Simulation summary

| Compound | System | Method | Remark | Result |
|---|---|---|---|---|
| wurtzite GaN doped with 16.7% Gd on the cation sites | (0001) film, equibiaxial strain -3%, one SQS realization, cell contents Ga40Gd8N48 | r2SCAN+rVV10 | not checked against measurements | a-axis lattice constant 3.191 Å; cell parameter c 5.390 Å |
| polar orthorhombic (Pca2_1) Hf0.5Zr0.5O2, Ga on 3.12% of cation sites, Sc on 3.12% of cation sites, compensating O vacancies on 1.56% of O sites | zero pressure, one Hf15Zr15GaScO63 SQS | r2SCAN+rVV10 | not checked against measurements | a-axis lattice constant 5.238 Å; cell length b 5.033 Å; cell parameter c 5.066 Å |
| wurtzite AlN with In on 33.3% of the cation sites | (0001) film at 0% biaxial strain, one quasi-random Al32In16N48 cell | PBEsol | not checked against measurements | a-axis lattice constant 3.246 Å; cell parameter c 5.237 Å |
| GaN (wurtzite), Ca content 33.3% and Ta content 16.7% of cation sites | zero pressure, one Ga24Ca16Ta8N48 SQS | HSE06 | not checked against measurements | a-axis lattice constant 3.468 Å; cell parameter c 5.405 Å |